| formula | symmetry | system | theory | remark | result |
|---|---|---|---|---|---|
| cubic Ta (elemental tantalum) | Im-3m | migration of the Li interstitial | PBEsol on r²SCAN geometries | not checked against measurements | highest saddle-point energy along the Li diffusion path relative to bulk Li 4.20 eV |
| TS2 (aqueous Hf–O cleavage by H2PO4⁻, Hf(OH)3-OHf(OH)3 cluster model of HfO2) | - | 3 further explicit waters, etchant at 1 mol/L, a path on which the metal first binds the new group; at this point: Hf-O breaks and H transfer | B3LYP-D4/C-PCM | - | Hf–O distance to the leaving group 2.773 Å; imag. freq. (abs. value) 145 1/cm |
| H-terminated Ge(111) (one H per surface Ge atom) | - | recoil ejection of Ge from the surface, θ = 0° kick along the outward normal to Ge, 11.12 eV, anchored by 4 Ge-Ge bonds, 2.34 Å below the highest atom, 1.25 nm² cell, 0 K, single trajectory | r²SCAN molecular dynamics | - | upward displacement of the Ge atom at 9.72 fs 0.52 Å; upward displacement of the Ge atom at 20.49 fs 1.06 Å; upward displacement of the Ge atom at 29.98 fs 1.50 Å; upward displacement of the Ge atom at 41.74 fs 2.04 Å; upward displacement of the Ge atom at 54.09 fs 2.58 Å; upward displacement of the Ge atom at 65.04 fs 3.01 Å |
| SiCl2F2 on the mixed cobalt/silicon-terminated CoSi2 (110) surface | - | - | detailed balance with unit sticking on r²SCAN+rVV10//rev-vdW-DF2 | the same calculation in rev-vdW-DF2 missed its lab check on binding energies | log10 k_des(200 °C) in s⁻¹ 12.1; log10 k_des(300 °C) in s⁻¹ 12.7; log10 k_des(400 °C) in s⁻¹ 13.1 |
| a single Cr adatom at a B step (with a triangular microfacet) of Ag(111) | - | - | transition-state theory on PBEsol with r²SCAN+rVV10's prefactor | the same calculation in r2SCAN+rVV10 missed its lab check on barriers; only a scale, as the barrier is under 3 kT | per-path rate constant for adatom hopping on the terrace at 25 °C 3.4e+11 s⁻¹; per-path rate constant for adatom hopping on the terrace at 100 °C 4.6e+11 s⁻¹; per-path rate constant for adatom hopping on the terrace at 250 °C 6.6e+11 s⁻¹; per-path rate constant for adatom hopping on the terrace at 400 °C 8e+11 s⁻¹ |
| gaseous Se(OH)2 | - | name: dihydroxoselenium | binary-encounter-Bethe (BEB) theory on Hartree-Fock orbitals with an ωB97M-V threshold | this method missed its lab check | maximum total ionisation cross section by electron impact 7.19 Å² |
| TaN | P-6m2 | free-standing 1.3 nm thick (0001) film, 9 atomic layers, both faces Ta-terminated, with 6.7 N atoms/nm² adsorbed in an ordered layer on the top face, 300 K, current along [1-100] | DFT (r2SCAN) | not checked against measurements; a slightly lower magnetic state may exist | G_ball/W 6.85 G₀/nm; ballistic conductance per unit cross-sectional area 0.409 ×10¹⁵ S/m²; ballistic conductance per area normalized to the bulk value 11.4; electrical conductivity normalized to the bulk value for the same constant relaxation time 9.57 |
| interstitial O in amorphous In-Zn-O with an In/Zn atomic ratio of 2/1 | - | where it rests as peroxide at charge 0, bond lengths O–In 2.21, 2.27, 2.27 Å on one oxygen end and O–In 2.09, 2.36, 2.64 Å on the other | DFT (r2SCAN) | a learned potential made the glass; not checked against measurements, and a related check on crystals missed; a single hole may be bound too weakly; one site in one model; includes a lasting rearrangement of the glass | (0/-) acceptor level below the conduction band 0.77 eV; (-/2-) double acceptor level below the conduction band 0.56 eV; (0/-) acceptor level above the valence band 0.17 eV; (-/2-) double acceptor level above the valence band 0.39 eV |
| 4H-carborundum | - | B–S defect pair (BSi–SC), 4H polytype, charge 0, spin 1/2, on the hexagonal site of C and the hexagonal site of Si, about Cs symmetry, nucleus: Si with 3 C at 1.83 to 1.84 Å and 1 S at 2.23 Å, with the most spin | DD-PBE0 on HSE06 geometries | the cell is far too small for this state; sensitive to the k-mesh | Voronoi spin population of the atom 0.120 electrons |
| fluorinated monoclinic HfO2(001), with 7.6 bridging F per nm² | - | F atom (bonded to Hf of the surface; F-surface Hf 2.01 Å) of reacted NF3 (split into NO (with O from the slab, with no bond to the surface) and 3 × F (on Hf)), coverage 0.95 per nm² | PBEsol ΔSCF on r²SCAN+rVV10 geometries | its lab check passed, but had no case like this; one of several forms of this termination; the surface is metastable, as it has a lower form; other products may be lower | E_B(F 1s) (adsorbate-free surface E_vac = 0, calibrated to one experimental line) 689.80 eV |
| free-standing TiO2(110) thin film (rutile, P42/mnm, 6 cation layers) | - | 2×1 cell, bare, 1 Al_Ti + 1 H_i per 38 Å² cell, dopants in the outermost cation layer | r²SCAN+rVV10 | not checked against measurements | mean change on doping in the bond vectors of cation layer 1, counted from the face near the dopants 0.16 Å; mean change on doping in the bond vectors of cation layer 2, counted from the face near the dopants 0.08 Å; mean change on doping in the bond vectors of cation layer 3, counted from the face near the dopants 0.04 Å; mean change on doping in the bond vectors of cation layer 4, counted from the face near the dopants 0.02 Å; mean change on doping in the bond vectors of cation layer 5, counted from the face near the dopants 0.01 Å; mean change on doping in the bond vectors of cation layer 6, counted from the face near the dopants 0.00 Å |
| unsaturated bond on a Ga atom bonded to three N atoms, close to the interface of Al2SiO5 on GaN(0001) | - | 0.9 Å into the GaN from interface 1, the Ga face, (0001), of GaN against Al2SiO5, total charge 0, reaction: among the atoms of Ga• + H2, a step that breaks H-H and forms Ga-H | hybrid DFT (HSE06) | one path at one site in one model; a more direct path may be much lower; the end was held apart, and is no minimum; not checked against measurements | activation energy for the reverse reaction, E_a,r 0.17 eV |
| rock-salt magnesium monoxide | - | N–Ti defect pair (NO–TiMg), charge -1, spin 1, about C2 symmetry, nucleus: Mg with 1 N at 2.07 Å and 5 O at 2.13 to 2.15 Å, 2.93 Å from the atom with the most spin, mean of 2 alike | DD-PBE0 on HSE06 geometries | - | magnesium-25 quadrupole coupling constant eQV_zz/h -8.91 MHz; Voronoi spin population of the atom 0.006 electrons |
| an NbOI2-type monolayer of NbOFCl (Cl and F on alternate bridges, with the metals paired across Cl) | - | relaxed from a polar start | DFT (r2SCAN) | not checked against measurements; another form is lower than the polar one | calculated bandgap energy 0.93 eV |
| clean (111) surface of copper | - | N atom (bonded to 2 C and Si) of intact adsorbed SiMe(NMe2)3, surface coverage 1.14 nm⁻² | PBEsol ΔSCF on r²SCAN+rVV10 geometries | not checked against measurements; the hole is probably overscreened in this small cell; a charge-transfer final state, so the main line may lie higher | core-level N 1s binding-energy shift (relative to N bonded to 2 C and Si in gaseous SiMe(NMe2)3, after adding the adsorbate-free surface's work function) 1.06 eV |
| wurtzite AlN | P63mc | B on Al's site next to Ca on Al's site, charge +1, spin 1, about C1 symmetry, nucleus: B with 3 N at 1.45 to 1.54 Å, part of the defect, 2.82 Å from the atom with the most spin | PBEsol on HSE06 geometries | - | ¹¹B Fermi contact term A_iso 0.85 MHz; b(¹¹B) (A∥ = a + 2b) 0.33 MHz; ¹¹B quadrupolar coupling constant C_Q 3.20 MHz; Voronoi spin population of the atom 0.003 electrons |
| adsorbate-free Si0.75Ge0.25(001)-(2×1) with its in-plane lattice constrained to that of Si (−1.0%) | - | reaction Te (adatom) + Si (top layer) → Te (top layer) + Si (adatom) (an adatom's exchange into the top layer), cell cross-section 2.36 nm² parallel to the surface | RPBE//r²SCAN+rVV10 | not checked against measurements; a bare dimer is flat rather than buckled in some state; one random arrangement of the alloy | activation barrier, largest rise from a minimum to a saddle 2.01 eV; reverse reaction barrier, largest minimum-to-saddle-point rise 1.11 eV |
| glassy Hf2Si2O5N2 | - | reaction Hf-O + HCl → Hf-Cl + H-O of one molecule with one Hf-O bond, lowest-lying among such bonds considered | PBE0-D3(BJ) on r²SCAN+rVV10 geometries | barely checked against measurements; a learned potential made the glass; probably about 0.2 eV too low, to judge by coupled cluster on molecules; the search is unsure in glasses with a metal; the molecule may have easier ways to react; the attacked bond doesn't fully break | TS energy (relative to the isolated molecule and bare glass) 0.21 eV |
| transition state for diffusion of C into the Ni-terminated δ-Ni2Si(100) surface | - | lattice parameters b < a < c, 1.9 C atoms per nm², connecting the favoured on-surface site and the favoured site in the top 2.15 Å | rev-vdW-DF2 | the highest saddle may be that of a move along the surface | maximum host-atom displacement Δr_max 0.79 Å; host-lattice strain energy 0.89 eV |
| a-Ga-Zn-O (cation ratio Ga:Zn = 1:5) | - | Zn atom (neighbours O at 1.94, 1.98 and 2.03 Å; H at 1.68 Å; nearest metal Zn at 2.90 Å; 1.68 Å from the defect) at an O vacancy holding two H (charge 0; as two H on metals; the missing O was bonded to 4 Zn; nearest metals Zn at 2.0 Å, Zn at 2.1 Å, Zn at 2.4 Å, Zn at 2.8 Å and Zn at 2.9 Å) | LAK on r²SCAN geometries | such values missed their lab check; a learned potential made the glass; includes a lasting rearrangement of the glass | ⁶⁷Zn quadrupole coupling C_Q (eQV_zz/h) -16.5 MHz; asymmetry parameter η of the electric field gradient tensor 0.35 |
| glassy Ga2O3 | - | reaction Ga-O + H2 → Ga-H + H-O of one molecule with one Ga-O bond, at one 1.78 Å bond selected for low transition-state and product energies, attacked Ga coordinated by 4 O, leaving O by 2 Ga, Ga–O–Ga angle 140° | rev-vdW-DF2 on r²SCAN+rVV10 geometries | the same calculation in r2SCAN+rVV10 missed its lab check on reaction energies; a learned potential made the glass; other bonds change too; the search is unsure in glasses with a metal; reducing the cations instead may be far more favourable; the attacked bond doesn't fully break | reaction energy ΔE referenced to the isolated molecule and the bare glass, negative if favorable -0.52 eV |
| chlorinated rutile TiO2(110), with 2.6 terminal Cl and 2.6 bridging Cl per nm² | - | etch step *TiCl2 + HF(g) → *TiCl2-F + H (on 1 O), where F is shared with Ti (HF splitting its H-F bond), at a site where one Ti atom starts bonded to O at 1.83, O at 1.84, O at 1.96, O at 2.01, Cl at 2.47, Cl at 2.50 Å, 1.15 nm² cell | r²SCAN+rVV10 | not checked against measurements; includes the strain of a crowded layer; sensitive to the slab's thickness | adsorption energy of the unreacted molecule (negative = exothermic) -0.99 eV |
| the gas-phase abstraction SiH2I2 + NH2 → SiHI2 + NH3 | - | - | CCSD(T)//ωB97X-D3(BJ) | the same calculation in ωB97M-V missed its lab check on activation energies; its basis overbinds saddles with such heavy atoms, so the barrier is probably too low | activation enthalpy ΔH‡ at 298 K for the doublet pathway from isolated reactants 11.9 kJ mol⁻¹ |
| clean (110) surface of molybdenum | - | band of the antisymmetric stretch of H bonded to Mo and Si (mixed with the symmetric stretch of H bonded to Mo and Si; 2 modes per cell) at the reacting site after the step SiH4 → SiH3* + H*, cell covering 1.1 square nanometres | rev-vdW-DF2 | such values missed their lab check in r2SCAN+rVV10; the product may have lower forms | harmonic vibrational frequency (intensity-weighted average) 1020 1/cm |